crystal & space group & system & theory & remark & activation energy for migration in three dimensions [eV] & maximum saddle-point energy of the dopant-moving jumps, with the lowest dopant–vacancy pair as zero [eV] \\
\hline
OsAl & Pm$\bar{3}$m, no. 221 & vacancy-mediated migration of palladium, substituting for Os, as a complex with a vacant Os site & optB86b-vdW on r2SCAN geometries & not checked against measurements; an upper bound; activation energies built on it missed their lab check & 2.95 & 2.10 \\